{"compound": "clean RuAl(110) surface", "system": "surface Ru atom (bonded to 6 Al and 4 Ru, and to Cl of the adsorbate; 0.1 Å above the adsorbate-free surface's top heavy atom; one of 3 alike) beside reacted GaCl3 (split into ClGa (on Ru) and 2 × Cl (on Al and Ru)), adsorption density 1.00 nm⁻²", "method": "RPBE ΔSCF on r²SCAN+rVV10 geometries", "remark": "its lab check passed, but had no case like this; its calibration, in a metal, may not carry over; other products may be lower", "core-level Ru 3d5/2 binding energy (from the Fermi level, calibrated to one measured line) [eV]": 278.68}
{"compound": "clean (0001) surface of ruthenium", "system": "surface Ru atom (bonded to H and 9 Ru; level with the adsorbate-free surface's top heavy atom; one of 6 alike) beside reacted SiH3(NiPr2) (split into C6H14NSi (on Ru) and 3 × H (on Ru)), adsorption density 0.99 nm⁻²", "method": "r²SCAN ΔSCF on r²SCAN+rVV10 geometries", "remark": "its lab check passed, but had no case like this; other products may be lower", "core-level Ru 3d5/2 binding energy (from the Fermi level, calibrated to one measured line) [eV]": 279.69, "core-level Ru 3d5/2 binding-energy shift (relative to the substrate's own line) [eV]": -0.31, "initial-state part of the Ru 3d5/2 shift (relative to the substrate's own line) [eV]": -0.24, "final-state (screening) part of the Ru 3d5/2 shift (relative to the substrate's own line) [eV]": -0.07}